First-principles data

* pseudomorphic Si0.5Ge0.5 on Si(001), Ge atom (bonded to 1 Si at 2.41 Å and 2 Ge at 2.46 to 2.53 Å; 2.0 Å from the defect's centre; 4.8 Å into the Si0.5Ge0.5 from the interface) at a Ge vacancy (charge -1; spin moment 1 μB; 3.5 Å into the Si0.5Ge0.5 from the interface) in a stack: PBEsol ΔSCF on HSE06 geometries (remark: atoms' shifts narrowly missed their lab check; one small model of the interface) initial-state part of the Ge 2p shift (relative to the mean line inside the Si0.5Ge0.5 without the defect) -0.49 eV, final-state (screening) part of the Ge 2p shift (relative to the mean line inside the Si0.5Ge0.5 without the defect) -0.20 eV